rutile tin dioxide in P42/mnm, Mg on the Sn site, charge -1, spin 1/2, about Cs symmetry, nucleus: Sn with 6 O at 1.99 to 2.17 Å, 2.17 Å from the atom with the most spin | HSE06 hybrid DFT (remark: the isotropic part lacks core polarization) | isotropic ¹¹⁹Sn hyperfine coupling a 105 MHz | axial ¹¹⁹Sn hyperfine coupling b (A∥ = a + 2b) 6.06 MHz